PBEsol on r2SCAN+rVV10 geometries gives Ba in place of Pb at the head-to-tail 90° domain wall on (101) in tetragonal PbTiO3 (charge 0, defect at (0, 0, 0) of the non-polar parent's cell, one defect per 89 Å² of wall) (remark: not checked against measurements) a defect–domain-wall binding energy (positive = attractive) of 0.067 eV and an absolute difference in defect energy between the two domains of 0.001 eV. r2SCAN gives a Zn atom (bonded to 5 O and 1 H; to 5 O without the defect; 2.25 Å from the defect) at interstitial H (charge -1; as H on metal; nearest metals Zn at 1.6 Å, Zn at 2.2 Å, Zn at 2.7 Å, In at 2.8 Å and Zn at 3.0 Å) in amorphous In-Zn oxide (In:Zn = 2:1) (remark: such values missed their lab check; a learned potential made the glass; usually not the lowest form at this charge; includes a lasting rearrangement of the glass; the sign means little, as η is near 1) a ⁶⁷Zn C_Q of 14.0 MHz and a quadrupole asymmetry parameter η of 0.99. rev-vdW-DF2 predicts that the elementary reaction TiCl$_{4}$(ads) + SiI$_{3}$(ads) → TiCl$_{3}$(ads) + SiClI$_{3}$(ads) on the Si-terminated (021) surface of C49-TiSi$_{2}$ in the a < c < b setting (remark: this method puts whole depositions too far uphill; the surface itself rearranges; an adsorbate has partly split) has an energy of reaction with all species adsorbed separately of 0.32 eV. r2SCAN+rVV10//rev-vdW-DF2 predicts that the reaction SiH3CH3* → SiH2CH3* + H* on Si-terminated tetragonal MoSi2(112) precovered with 5.6 I per nm² (1.24 nm² cell) (remark: the same calculation in rev-vdW-DF2 missed its lab check on clean surfaces' barriers; the barrier may be far too high, as the path may not begin at the reactant's lowest pose; the surface itself rearranges; the layer rearranges into a higher form than its reference, and a lower one may exist; the search may have missed a lower arrangement of the layer; it binds differently on the clean surface) has a coverage-induced shift of the transition-state energy from its clean-surface value, both relative to the gas phase of 0.64 eV. PBEsol ΔSCF on r2SCAN+rVV10 geometries predicts that an In atom (bonded to 2 O of the surface) of the adsorbed product of the step O-H* + InCp → O-In* + CpH on hydroxylated w-ZnO(0001) with a bridging OH coverage of 5.6 nm⁻² (coverage 0.92 × 10¹⁴ cm⁻²) (remark: its lab check passed, but had no case like this; the slab has an unscreened polarization field; the slab's own field lowers the top's lines by roughly 0.2 eV against the substrate's; its calibration, in a metal, may not carry over; the product may have lower forms) has an In 3d5/2 binding energy (referenced to the vacuum level of the adsorbate-free surface, calibrated to one measured line) of 447.78 eV. HSE06 predicts that an O vacancy with 2 of its neighboring O swapped for 2 N, near the a-HfO$_{2}$/a-In$_{2}$O$_{3}$ interface (d$_{int}$ = 6.5 Å (in a-In$_{2}$O$_{3}$, from interface #1)) (remark: one site in one model; a lower structure may be missing; involves a charge at which two N have bonded as N2 or its anion; the defect moves or rebonds away from this site; includes a wider rearrangement of the stack; not checked against measurements) has a reaction energy for passivation with N$_{2}$ and O$_{2}$ molecules as sources and sinks of atoms (negative if exothermic), E$_{F}$ at mid-gap of amorphous In$_{2}$O$_{3}$ of -0.14 eV. r2SCAN predicts that Mo on Zn's site in Zn2SnO4 [P4122] (on the 4a site with 6 O neighbours at a mean 2.13 Å) has a distance between Mo and its nearest neighbor O in the +4 charge state of 1.81 Å, a distance of the Mo atom from the lattice site, charge +4 of 0.12 Å, a distance between Mo and its nearest neighbor O in the +3 charge state of 1.93 Å, a distance of the Mo atom from the lattice site, charge +3 of 0.02 Å, a distance between Mo and its nearest neighbor O in the +2 charge state of 2.01 Å and a distance of the Mo atom from the lattice site, charge +2 of 0.04 Å. LC-ωPBE-D3(BJ)/SMD//B3LYP-D4 predicts that the HF$_{2}$⁻-mediated aqueous cleavage, with NH$_{4}$⁺, of the Si-Si bond of Si(OH)F-Si on a cage edge, in a ten-atom silicon cluster model capped with H mimicking a (100) face (associative mechanism, 3 additional explicit waters, preformed etchant complex at 1 mol/L) (remark: this method missed its lab check; in ωB97M-V/SMD it lies below a neighboring minimum, so is no barrier from that side) has a free energy at 25 °C of the third activated complex (2 hydrogen transfers) with the separated reactants taken as zero of 47.0 kJ/mol. r2SCAN on rescaled PBEsol geometries gives Ni [Fm-3m] (remark: not checked against measurements) a bulk ballistic conductance per unit area along [1$\bar{1}$0] at 300 K of 1.70 ×10¹⁵ S/m². r2SCAN gives a $\mathrm{Be_{Si}}$-$\mathrm{F_{i}}$ pair in 4H-carborundum (ground-state structure at each charge state q) (remark: the pair may not be bound; not checked against measurements) a relaxation volume for q = -3, E$_{F}$ at the VBM of 9.3 Å³, a relaxation volume in charge state -3 with the Fermi level at the conduction band minimum of 8.2 Å³, a dE_f/dε_∥ ((001) biaxial strain, tension positive, charge state -3, E$_{F}$ = E$_{VBM}$) of -148 meV/%, a rate of change of the formation energy with uniaxial-stress tensile strain along [100], q = -3, Fermi energy at the valence band edge, lowest value over orientations of -75 meV/% and a max ∂E$_{form}$/∂ε for [100] uniaxial stress, tension positive, maximum taken over orientations, charge state q = -3, ε$_{F}$ = VBM of -51 meV/%. HSE06 predicts that interstitial H next to interstitial O in bixbyite In2O3 [Ia-3] (net spin 1 μB at charge +2 and 0 μB at charge +1, in a metastable form at charge +1) (remark: the pair isn't bound at some charges; the host also self-traps holes; from an extrapolated curve; such barriers missed their lab check, and real ones can be far lower) has a classical thermal barrier for hole capture from the 1D configuration-coordinate model, starting charge state +1 of 0.07 eV and a non-radiative hole-capture barrier by Marcus theory, starting from charge state +1 of 0.08 eV. CCSD(T)//ωB97X-D3(BJ) gives the gas-phase formation of BBr(NH$_{2}$)$_{2}$ and HBr from BBr$_{2}$NH$_{2}$ and NH$_{3}$ by protonolysis (remark: the same calculation in ωB97M-V missed its lab check on activation energies; its basis overbinds saddles with such heavy atoms, so the barrier is probably too low) a ΔH‡ (298 K, singlet path, vs. separated reactants) of 19.1 kJ/mol. r2SCAN ΔSCF on r2SCAN+rVV10 geometries predicts that a surface Hf atom (bonded to 3 O and 3 F, and to O of the adsorbate; 2.7 Å below the adsorbate-free surface's top heavy atom) beside intact adsorbed iPrOH on am-HfO$_{2}$ with a surface F concentration of 6.7 at./nm² (coverage 0.84 × 10¹⁴ cm⁻²) (remark: its lab check passed, but had no case like this; one small patch, and a learned potential made the glass; the surface is metastable, as it has a lower form; a bond of the surface opens; less sure for a transition metal in a compound) has a Hf 4f7/2 binding energy shift relative to the substrate peak of 0.64 eV, a Hf 4f7/2 initial-state shift vs. the substrate line of 0.44 eV and a core-hole screening contribution to the Hf 4f7/2 BE shift relative to the substrate signal of 0.20 eV. RPBE//rev-vdW-DF2 predicts that the reaction MoCp(CO)2(NO)* → MoCp(CO)2* + NO* on Mo(321) precovered with 10.8 O per nm² (1.67 nm² of surface per periodic cell) has an intrinsic activation energy of the surface step, from the adsorbed reactant of 0.80 eV and an E$_{TS}$ relative to the gas-phase reactant of 0.81 eV. LAK on r2SCAN geometries gives an O atom (bonded to 1 In and 2 Ga; 2.60 Å from the defect) at interstitial H (charge -1; as H on metal; nearest metals In at 1.8 Å, In at 2.1 Å, In at 3.1 Å, Ga at 3.3 Å and Ga at 3.3 Å) in amorphous In-Ga oxide (In:Ga = 1:1) (remark: such values missed their lab check; a learned potential made the glass; usually not the lowest form at this charge; includes a lasting rearrangement of the glass) a ¹⁷O quadrupolar coupling constant C_Q of 5.03 MHz. LAK on r2SCAN geometries gives an O atom (bonded to 3 Ga; 2.31 Å from the defect) at an O vacancy holding two H (charge 0; as two H on metals; the missing O was bonded to 2 Ga; nearest metals Ga at 1.7 Å, Ga at 1.9 Å, Ga at 2.6 Å, In at 3.4 Å and In at 3.5 Å) in amorphous In-Ga oxide (In:Ga = 1:2) (remark: such values missed their lab check; a learned potential made the glass; includes a lasting rearrangement of the glass) a ¹⁷O quadrupolar coupling constant C_Q of 4.43 MHz. r2SCAN ΔSCF predicts that an In atom (neighbours O at 2.05, 2.07, 2.09, 2.18 and 2.42 Å; nearest metal In at 3.17 Å; 3.77 Å from the defect) at interstitial H (charge +1; as a hydroxyl; nearest metals In at 2.8 Å, Zn at 2.8 Å, In at 2.9 Å, Ga at 3.4 Å and In at 3.7 Å) in amorphous multicomponent oxide with In, Ga and Zn cations in a mole ratio of 10:1:1 (remark: not checked against measurements; a learned potential made the glass; includes a lasting rearrangement of the glass; without the cell's charged background, about 0.2 eV higher per unit of positive charge) has an In 3d core-level shift (CLS) from the mean In binding energy in the pristine film of -0.05 eV. PBEsol on r2SCAN geometries gives cobalt interstitial in amorphous GeO$_{2}$ (+3 charge state, Fermi level at the middle of the gap, averaged over supercells using the most stable site in each) (remark: not checked against measurements; a learned potential made the glass) a dissolution energy relative to bulk Co of 3.03 eV and an incorporation energy relative to an isolated Co atom of -2.79 eV. DD-PBE0 on HSE06 geometries predicts that the $\mathrm{Pd_{Ga}}$ defect in alpha-gallium mononitride (charge -1, spin 1, about Cs symmetry, nucleus: Pd with 4 N at 2.14 to 2.16 Å, part of the defect and with the most spin) has an atomic spin population (Voronoi partitioning) of 1.167 electrons. DD-RSH-CAM predicts that the $\mathrm{Co_{Ga}}$ defect in corundum-type gallia (remark: this method missed its lab check on levels) has a luminescence band width at 300 K for capture of a hole by the defect with charge -1 of 0.72 eV. r2SCAN gives the 12 O atoms (those within 4 Å of the defect) at an O vacancy (charge +2; the missing O was bonded to 1 In and 3 Zn; nearest metals Zn at 1.8 Å, In at 2.5 Å, Zn at 2.5 Å, Zn at 2.6 Å and In at 3.3 Å) in amorphous In-Zn oxide (In:Zn = 1:2) (remark: not checked against measurements; a learned potential made the glass; includes a lasting rearrangement of the glass; without the cell's charged background, about 0.2 eV higher per unit of positive charge) an average initial-state O 1s BE shift vs. the same atoms in the defect-free cell of 0.11 eV. r2SCAN predicts that a Zn atom (bonded to 4 O; 2.74 Å from the defect) at an O vacancy holding one H (charge +1; as H on metal; the missing O was bonded to 2 In and 2 Zn; nearest metals Zn at 1.9 Å, In at 2.2 Å, In at 2.4 Å, Zn at 2.7 Å and Zn at 3.6 Å) in amorphous In-Zn oxide (In:Zn = 1:5) (remark: not checked against measurements; a learned potential made the glass; without the cell's charged background, about 0.2 eV higher per unit of positive charge; with the core hole its sign may differ) has a Zn 1s XPS binding energy shift (initial-state approximation) referenced to the mean of all Zn sites in the defect-free film of 0.21 eV and a ΔE$_{B}$(Zn 1s, initial state) with respect to the same site in the defect-free cell of 0.22 eV. BEEF-vdW on rev-vdW-DF2 geometries gives an ordered monolayer of the carboxylic acid C12H22O2 (R-COOH → RCOO* + H*, R = undec-10-enyl, H* on a surface anion) on rutile SnO$_{2}$, clean (110) surface (coverage 2.33 molecules nm⁻², 1 per surface cell) (remark: not checked against measurements; sensitive to the slab's thickness) an energy of reaction per attached molecule starting from the unfunctionalised substrate and the gas (negative if downhill) of -2.88 eV. r2SCAN with HSE06 band edges gives the $\mathrm{Co_{i}}$ defect in CuAu-I Ga$_{0.5}$Al$_{0.5}$As (alloy with ordered site occupancies) (remark: a lower state may be missing; a charge may not be stable; a further charge may be stable) a lowest stable charge state of -1 e. HISS predicts that a $\mathrm{F_{O}}$-$\mathrm{H_{i}}$ pair in alpha-quartz silicon(IV) oxide [P3$_{2}$21] (total magnetic moment 1 μB for q = +1 and 0 μB for q = 0) (remark: one charge is never the lowest (negative U); such values missed their lab check) has an E$_{em}$^vert (e⁻ capture, initial q = +1) of 2.62 eV and a vertical photoionization energy for hole emission from charge state +1 of 6.35 eV. PBE0-D4//rev-vdW-DF2 predicts that gaseous TiC17H35NO5 in the saturated vapor over solid Ti2(C8H14NO2)2(OiPr)6 (C8H14NO2 has SMILES COCCN=C(C)C=C(C)[O-]) (molecular solid of P$\bar{1}$ symmetry, primitive cell containing 1 formula unit, packing assumed from the corresponding zirconium compound) (remark: the same calculation in rev-vdW-DF2 missed its lab check on differences between like compounds; melting and decomposition are ignored; this method overstates metal-organics' vapor pressures, on average over tenfold; a very soft mode may overstate the entropy and pressure) has a vapour-phase mole fraction at the temperature where the vapour pressure reaches 1 Torr of 1. r2SCAN gives (210) cleavage of zirconium(III) nitride [Fm$\bar{3}$m] (interlayer spacing 1.03 Å at the cut, mixed Zr/N termination on both faces) (remark: r2SCAN probably overstates the clean faces' magnetism) an unrelaxed separation energy at an opening displacement of 1.05 Å of 3.051 J m-2, an unrelaxed separation energy at an opening displacement of 1.4 Å of 3.812 J m-2, an unrelaxed separation energy at an opening displacement of 1.9 Å of 4.433 J m-2, an unrelaxed separation energy at an opening displacement of 2.6 Å of 4.817 J m-2, an unrelaxed separation energy at an opening displacement of 3.6 Å of 5.047 J m-2 and a rigid separation energy in the large-separation limit of 5.192 J m-2. HSE06 ΔSCF on r2SCAN geometries predicts that an O atom (neighbours In at 2.12 Å (which has 6 O), In at 2.18 Å (6 O), In at 2.27 Å (6 O), In at 2.45 Å (6 O)) in amorphous indium zinc oxide with an atomic In:Zn ratio of 1:1 (non-defective cell, melt-quench realization 5) (remark: not checked against measurements; a learned potential made the glass) has an O 1s core-level shift (CLS) from the mean O binding energy in the pristine film of 0.13 eV. transition-state theory with Eckart tunneling on ωB97M-V//ωB97X-D3(BJ) predicts that the gas-phase insertion reaction of SiF$_{2}$ with GeH$_{4}$ giving GeH$_{3}$SiHF$_{2}$ (remark: this method missed its lab check on rates; may be far slower at low pressure) has a log10 k$_{HPL}$ at 100 °C (k in cm³/molecule/s) of -32.7, a log10 k$_{HPL}$ at 200 °C (k in cm³/molecule/s) of -28.5, a log10 k$_{HPL}$ at 300 °C (k in cm³/molecule/s) of -25.7 and a log10 k$_{HPL}$ at 400 °C (k in cm³/molecule/s) of -23.7. LAK on r2SCAN geometries gives an O atom (bonded to 2 In and 1 Ga; 3.12 Å from the defect) at an O vacancy (charge 0; the missing O was bonded to 2 In and 1 Ga; nearest metals In at 1.6 Å, Ga at 1.6 Å, In at 2.3 Å, In at 3.2 Å and Ga at 3.5 Å) in amorphous indium gallium oxide with an atomic In:Ga ratio of 3:1 (remark: such values missed their lab check; a learned potential made the glass) a ¹⁷O quadrupolar coupling constant C_Q of 3.04 MHz. r2SCAN+rVV10 with HSE06 band edges gives the $\mathrm{Pt_{Cd}}$ defect in wurtzite cadmium(II) selenide [P6$_{3}$mc] a highest thermodynamically stable charge state of 1 e and a lowest stable charge state of -1 e. PBEsol on r2SCAN geometries gives nickel interstitial in amorphous Si$_{2}$N$_{2}$O (-1 charge state, Fermi level at the middle of the gap, averaged over supercells using the most stable site in each) (remark: not checked against measurements; a learned potential made the glass; the guest binds to a flaw of the glass in some cells) a dissolution energy relative to bulk Ni of 2.27 eV and an incorporation energy relative to an isolated Ni atom of -3.19 eV.